r2SCAN+rVV10 predicts that a single copper adatom on Ta(110) whose surface layer is a quarter Sb (remark: this method missed its lab check on metal adatoms; the added element's arrangement is assumed; one such structure, met by chance) has an adsorption energy from the free atom, once it has entered or rearranged the surface of -4.259 eV.

HSE06 on r2SCAN geometries predicts that a Ga atom (bonded to 4 O; 3.72 Å from the defect) at interstitial H (charge +1; as a hydroxyl; nearest metals Ga at 2.4 Å, Zn at 2.5 Å, Zn at 2.6 Å, Ga at 2.7 Å and Ga at 3.0 Å) in amorphous Ga-Zn oxide (Ga:Zn = 2:1) (remark: such values missed their lab check; a learned potential made the glass; includes a lasting rearrangement of the glass) has a ⁷¹Ga C_Q of 8.3 MHz.

GGA-PBEsol gives MoSi2 (C11b), (114)[1-10] symmetric tilt GB, W on Mo site (solute coverage of one atom per 0.81 nm²) (remark: not checked against measurements; the fracture surfaces are metastable) a Rice-Wang embrittlement energy per solute atom, signed negative for embrittlers and positive for cohesion enhancers, solute at its lowest-energy site on either fracture surface of 0.03 eV.

RPBE on rescaled r2SCAN geometries gives interstitial Ar in TiSi2 in Fddd (most stable site, Ar takes a site of Si and pushes that atom out, Ar next to 5 Ti and 10 Si, host Si displaced off the lattice sites, Ar taken from Ar gas) (remark: not checked against measurements; the small cell strains the interstitial, raising its energy) a heat of solution without zero-point correction of 8.74 eV and a dissolution energy with r2SCAN zero-point correction of 8.78 eV.